Simulation summary

| compound | system | theory | remark | result |
|---|---|---|---|---|
| m-phase ZrO2 (P21/c) with a silicon content of 6.25% of all cations | 0% biaxial strain relative to the polar phase's (111) plane, lowest-energy orientation for this phase, one Zr30Si2O64 SQS cell | r²SCAN+rVV10 | the monoclinic phase is strongly distorted | effective coordination number of Si 4.0; mean bond length of Si 1.666 Å; effective coordination number of Zr 6.1; mean bond length of Zr 2.126 Å; effective coordination number of O 2.9; mean bond length of O 2.072 Å |
| polar Pca2₁ phase of HfO2 with 6.25 cat.% Si | film orientation (111), +1% biaxial strain, Hf30Si2O64 simulation cell, one quasi-random structure | r²SCAN+rVV10 | - | effective coordination number of Si 5.2; mean bond length of Si 1.798 Å; effective coordination number of Hf 6.3; mean bond length of Hf 2.116 Å; effective coordination number of O 3.1; mean bond length of O 2.081 Å |